Computed values

Task: estimate the PBEsol on r2SCAN geometries result for Ru dissolved interstitially in a-SiCN:H with 21% H (q = -1, midgap Fermi level, mean over the most stable site in each supercell) (remark: not checked against measurements; the glass is a bond-switching model; the guest binds to a flaw of the glass in some cells; the glass settled further in some cells; this method may prefer other sites).
Answer: solution energy relative to bulk Ru 1.00 eV and solution energy referenced to the isolated Ru atom -6.76 eV

Task: estimate the RPBE on rescaled r2SCAN geometries result for the F–vacancy complex in Mo [Im-3m] (F coordinated by 5 Mo, vacancy formation energy included, F referenced to gas-phase F₂) (remark: not checked against measurements).
Answer: heat of solution without zero-point correction 1.42 eV and dissolution energy with r2SCAN zero-point correction 1.44 eV

Q: What does r2SCAN+rVV10 on rescaled r2SCAN geometries give for one H atom captured by the N monovacancy in MoN [Pnma] (H coordination: 6 Mo, incl. E_f(V_N) vs. elemental N, H source: H₂ gas) (remark: not checked against measurements; the defect's cell may have distorted, which slightly raises its energy)?
A: The heat of solution without zero-point correction is 2.01 eV and the dissolution energy with r2SCAN zero-point correction is 2.01 eV.

Q: What does r2SCAN give for one N atom captured by the Ti monovacancy in Al₃Ti [I4/mmm] (N adjacent to 4 Al and 1 Ti, including the cost of creating the Ti vacancy, relative to gas-phase N₂ and pure titanium) (remark: not checked against measurements)?
A: The heat of solution without zero-point correction is 1.67 eV and the ZPE-corrected solution energy is 1.68 eV.

Q: What does optB86b-vdW on r2SCAN geometries give for Au on Sc's site in Al3Sc [Pm-3m] (remark: not checked against measurements)?
A: The defect formation energy of dissolved Au, chemical potentials fixed by bulk Au and bulk Sc is 2.41 eV.

Task: estimate the PBE0-D3(BJ) on r2SCAN+rVV10 geometries result for one CO molecule in OSG (SiCOH) with one methyl group per three Si atoms (modeled as Si₃₀C₁₀O₅₅H₃₀) (at the minimum-energy site of one simulation cell, centre 2.81 Å from the closest atom of the guest-free glass, closest contact C···H = 2.87 Å) (remark: not checked against measurements; the glass is a bond-switching model).
Answer: ΔE_sol (free gas → dissolved state, negative if exothermic) -0.27 eV

Task: estimate the PBEsol on rescaled r2SCAN geometries result for interstitial N in AuAl2 [Fm-3m] (most stable site, N taken from N2 gas) (remark: not checked against measurements).
Answer: heat of solution without zero-point correction 1.29 eV and dissolution energy with r2SCAN zero-point correction 1.29 eV

Q: What does PBEsol on r2SCAN geometries give for a Ru dopant on a Ti site (RuTi) in Ti₅Si₃ [P6₃/mcm] (most favorable crystallographically distinct site) (remark: not checked against measurements)?
A: The defect formation energy of dissolved Ru, chemical potentials fixed by bulk Ru and bulk Ti is -0.03 eV.

Q: What does r2SCAN+rVV10 on r2SCAN geometries give for an Li atom inserted into amorphous Al₂SiO₅ (q = +1, midgap Fermi level, mean over the most stable site in each supercell) (remark: not checked against measurements; a learned potential made the glass)?
A: The solution energy relative to bulk Li is -2.62 eV and the solution energy referenced to the isolated Li atom is -4.24 eV.

Task: estimate the HSE06 on r2SCAN geometries result for an extra Sb atom in hydrogenated amorphous silicon nitride (SiN:H) with 20% H (charge -1, Fermi level at mid-gap, mean over cells' lowest sites) (remark: not checked against measurements; the glass is a bond-switching model; the guest binds to a flaw of the glass in some cells).
Answer: solution energy referenced to the isolated Sb atom -0.44 eV

Task: estimate the optB86b-vdW on r2SCAN geometries result for a W dopant on a Ni site (WNi) in NiSi [Pnma] (remark: not checked against measurements).
Answer: defect formation energy of dissolved W, chemical potentials fixed by bulk W and bulk Ni 1.95 eV

Task: estimate the r2SCAN+rVV10 result for one Xe atom in organosilicate glass (SiCOH) with CH2 as a quarter of its bridges (modelled as Si32C16O48H32) (at one cell's lowest site, centred 2.72 Å from the nearest atom of the undisturbed glass, closest contact Xe to H 2.89 Å) (remark: not checked against measurements; the glass is a bond-switching model).
Answer: ΔE_sol (free gas → dissolved state, negative if exothermic) -0.20 eV and ZPE correction to E_sol 0.01 eV

Task: estimate the DD-PBE0 on r2SCAN geometries result for an Sr atom inserted into amorphous Al₂O₃ (q = +2, midgap Fermi level, mean over the most stable site in each supercell) (remark: not checked against measurements; a learned potential made the glass).
Answer: solution energy referenced to the isolated Sr atom -5.30 eV

Task: estimate the PBEsol on r2SCAN geometries result for interstitial Ru in Ti3SiC2 [P63/mmc] (remark: not checked against measurements).
Answer: solution energy of Ru relative to bulk Ru 0.85 eV

Task: estimate the DD-PBE0 on r2SCAN geometries result for an extra Ru atom in amorphous fluorosilicate glass (SiOF) with 7% F (q = +1, midgap Fermi level, mean over the most stable site in each supercell) (remark: not checked against measurements; the glass is a bond-switching model).
Answer: solution energy referenced to the isolated Ru atom -1.99 eV

Q: What does r2SCAN give for an Ru atom inserted into amorphous Ga₂O₃ (q = +3, midgap Fermi level, mean over the most stable site in each supercell) (remark: not checked against measurements; a learned potential made the glass)?
A: The solution energy relative to bulk Ru is 0.10 eV and the solution energy referenced to the isolated Ru atom is -6.17 eV.